Calculations on a (001) film of HfTi2VO8 (about 10 Å thick (on the ordered crystal's own axes), with S for the outermost O) with GGA-PBEsol yield a work function of 5.8 eV.

With HSE06, we obtain for the (10-10) surface of Hf3Ti3Ge2Si in P-62m (12.1 Å film) a work function of 3.7 eV.

With BLYP, we obtain for the (001) surface of CaCu4P2 in P42/mnm (5.6 Å film) a work function of 3.7 eV.

With rev-vdW-DF2, we obtain for a (11-20)-oriented LaAlSi2 surface in No. 164 (6.2 Å film) a work function of 3.9 eV.